Computed values

formula & system & functional & remark & result \\
\hline
Co(CH$_{2}$CHCH$_{2}$)* → Co(CH$_{2}$CHCH)* + H* on Al/Co-terminated CoAl(110) & - & RPBE//rev-vdW-DF2 & the program warned about an electronic state & activation energy from the adsorbed reactant 0.75 eV \\
single Al adatom on the fcc Al (100) surface & ideal bulk-truncated surface & RPBE & not checked against measurements & ΔE$_{f}$ (bulk reference) 0.38 eV \\
single Au adatom on the Cu(111) surface & - & r2SCAN+rVV10 & this method missed its lab check on metal adatoms & energy change on adsorbing an isolated atom on the surface (negative if bound) -3.461 eV \\
a-SiO$_{2}$ (4.1 Si-CH$_{3}$/nm²) & etch step (*O)3Si(CH3) + H2O(g) → (*O)2Si(CH3)(OH) + *OH (H2O breaking the Si-O back bond), surface Si with pre-reaction bonds to O of 1.62, 1.64 and 1.67 Å and to C of 1.85 Å, of which the 1.62 Å one breaks, lateral cell area 1.45 nm² & r2SCAN+rVV10 & one patch of a glass that a learned potential made; one site of one small amorphous model & Si-O distance at the transition state (a bond that the reaction forms) 1.86 Å; O-H distance at the transition state (a bond that the reaction forms) 1.08 Å; oxygen–hydrogen separation in the transition state for the bond that breaks 1.41 Å; silicon–oxygen separation in the transition state for the bond that breaks 1.83 Å; TS imaginary frequency (lower bound) 474 cm^-1 \\
reactant complex of the gas-phase abstraction Ru(chd)(CO)3 + CH3 → Ru(cyclo[CH2CHCHCHCHCH])(CO)3 + CH4 & doublet; chd: 1,3-cyclohexadiene & PW6B95-D3(BJ)//ωB97X-D3(BJ) & not checked against measurements & enthalpy relative to the separated reactants at 298 K -4.0 kJ mol⁻¹ \\
gas-phase dissociative electron attachment e⁻ + Ir(Me-amd)(CO)2 → Ir(Me-amd)(CO)⁻ (rearranged) + CO & Me-amd: N,N'-dimethylacetamidinato & r2SCAN-D4//ωB97X-D3(BJ) & not checked against measurements & thermochemical onset at 0 K 1.80 eV \\
gaseous Co(NH2)2 & name: diamidocobalt & ωB97M-V//ωB97X-D3(BJ) & spin-contaminated & ΔE for cation relaxation from the neutral equilibrium structure -0.26 eV \\
amorphous Ga-Zn oxide (Ga:Zn = 1:1) & O vacancy holding one H (charge 0; as H on metal; the missing O was bonded to 1 Ga and 2 Zn; nearest metals Zn at 1.5 Å, Zn at 2.1 Å, Ga at 2.7 Å, Ga at 3.0 Å and Ga at 3.4 Å) & hybrid DFT (HSE06) & not checked against measurements; a learned potential made the glass & relative energy E$_{rel}$ (zero at the mean of the two neighboring charge states, positive for a never-stable form) 0.51 eV \\
electron-attachment-induced CF$_{3}$ loss from gas-phase Si(CF$_{3}$)F$_{2}$ giving SiF$_{2}$⁻ & - & CCSD(T)//ωB97X-D3(BJ) & not checked against measurements & thermochemical onset at 0 K 1.15 eV \\
amorphous WO$_{3}$ slab with a surface OH density of 4.1 per nm², modeling the native oxide on tungsten & reaction O-H* + MoCl5 → O-MoCl4* + HCl at a full inhibitor layer of butylphosphonic acid (bound by BuPO3H2 + OH* → PC4H10O3* + H2O; 1.4 per nm²), in-plane cell area 1.46 nm² & rev-vdW-DF2//r2SCAN+rVV10 & not checked against measurements; from a constrained structure, not a true saddle; one patch of a glass that a learned potential made; the products lie above the transition state & apparent barrier (transition state vs. separated reactants) 0.21 eV; shift of the transition-state energy by the inhibitor, inhibited less uninhibited surface, each at its best site 0.31 eV \\
amorphous In-Ga-Zn oxide (In:Ga:Zn = 1:3:2) & O atom (bonded to 2 Ga and 2 Zn; 3.21 Å from the defect) at an O vacancy (charge 0; the missing O was bonded to 1 In, 1 Ga and 2 Zn; nearest metals Ga at 1.4 Å, Zn at 1.4 Å, In at 2.5 Å, Zn at 2.7 Å and Zn at 3.4 Å) & HSE06 on r2SCAN geometries & such values missed their lab check; a learned potential made the glass & nuclear quadrupole coupling constant C_Q of ¹⁷O -2.76 MHz \\
otherwise H-terminated Si(001)-2×1 with −3.0% in-plane strain & reaction Cl* + H* → HCl(g) (recombinative desorption) at neighbouring atoms of two dimers in one row (Si-Cl and Si-H), in-plane supercell area 2.22 nm² & HSE06-D3(BJ)//r2SCAN+rVV10 with a CCSD(T) cluster correction & r2SCAN+rVV10 missed its lab check on barriers; a state with two lone dangling bonds may have a lower, spin-polarized form; the saddle may be that of another motion & E$_{a}$ 3.14 eV; energy barrier of the reverse surface reaction, from adsorbed products 0.01 eV \\